{"formula": "Sc₂GaN₃ (10-10)", "sg": "P-3m1", "case": "8.1 Å film", "xc": "GGA-PBE", "ionization energy [eV]": 3.98}
{"formula": "InGaS2", "case": "sheet", "xc": "HSEsol", "ionization energy [eV]": 6.95}